First-principles data

Compound & System & Theory & Remark & Long-range Em from the lowest-energy site in the +1 charge state [eV] \\
\hline
interstitial hydrogen in amorphous indium gallium oxide (In:Ga = 1:5) & 180-atom sample no. 2 & HSE06 hybrid DFT & a learned potential made the glass; the activation energy is too high, to judge by measurements & 1.34 \\
interstitial hydrogen in amorphous indium gallium oxide (In:Ga = 1:2) & 180-atom sample no. 1 & r2SCAN meta-GGA & a learned potential made the glass; the activation energy is too high, to judge by measurements & 1.41 \\
a-In-Ga-Zn-O (In:Ga:Zn = 4:1:1) containing an H_i defect & 174-atom sample no. 4 & HSE06 hybrid DFT & a learned potential made the glass; the activation energy is too high, to judge by measurements & 1.47 \\
interstitial H in amorphous InGaZnO4 (cooled at 3 K/ps) & 168-atom sample no. 5 & HSE06 hybrid DFT & a learned potential made the glass; the activation energy is too high, to judge by measurements & 1.15 \\
interstitial H in amorphous In-Ga-Zn oxide (In:Ga:Zn = 3:1:1) & 168-atom sample no. 6 & HSE06 hybrid DFT & a learned potential made the glass; the activation energy is too high, to judge by measurements & 1.46 \\
H interstitial defect in amorphous Ga2O3 & 180-atom sample no. 5 & HSE06 hybrid DFT & a learned potential made the glass; the activation energy is too high, to judge by measurements & 1.41 \\
interstitial H in amorphous In-Ga-Zn oxide (In:Ga:Zn = 1:4:1) & 174-atom sample no. 8 & DD-PBE0 & a learned potential made the glass; the activation energy is too high, to judge by measurements & 1.66 \\
interstitial H in amorphous In-Ga oxide (In:Ga = 3:1) & mean over samples & HSE06 (relaxed in HSE06) & a learned potential made the glass; the activation energy is too high, to judge by measurements & 1.30 \\